Task: estimate the DFT (r2SCAN) result for interstitial Cl in a-InGaZnO4 cooled at a rate of 270 K ps⁻¹ (charge -1, as a chloride ion, with Cl bonded to Zn at 2.36 Å, In at 2.70 Å) (remark: a learned potential made the glass).
Answer: highest harmonic wavenumber of the defect's atoms, with the host held 259 cm-1 and Bader charge of that Cl -0.69 e